DFT results

PBEsol run on inverse perovskite Ba3GeO (Pnma), (001) facet, t_film = 14.9 Å finished: surface energy = 0.47 J/m²
PBEsol run on CoNi3Al4 (P4/mmm), Au replacing Co, 1 out of 8 finished: density of states within about 0.4 eV of the Fermi level = 0.510 states/eV per atom, spin polarisation near the Fermi level = -3.04 %, net spin moment of the cell = 2.97 μB, largest spin moment on one atom = 0.496 μB
r2SCAN run on hexagonal perovskite Ba5Nb4O15, Ga replacing Nb (3-fold site), 1 out of 4 finished: substitution energy = 8.06 eV
vdW-DF-cx run on Ta8NiPt3 (P422) finished: volume = 16.9 Å³ per atom
r2SCAN+rVV10 run on Pt5TlP (P4/mmm), neutral Tl-on-Pt antisite (11-fold site), 28-atom cell finished: density of states within about 0.4 eV of the Fermi level = 0.320 states/eV per atom
PBEsol run on Heusler HoCu2In, (110) facet, t_film = 4.6 Å finished: mean distance to the nearest neighbour = 2.687 Å, distance between the film's outermost nuclei = 3.076 Å, shortest distance between two atoms = 2.637 Å
optPBE-vdW run on SrFe2ZrO6 (Pmn21), (110) facet, t_film = 8.8 Å (remark: not the ground state) finished: work function = 4.02 eV
PBEsol run on HfZrCu6 (Pmm2), Fe substituting for Cu (site 3 of 4), 1 in 24 finished: density of states within about 0.4 eV of the Fermi level = 0.527 states/eV per atom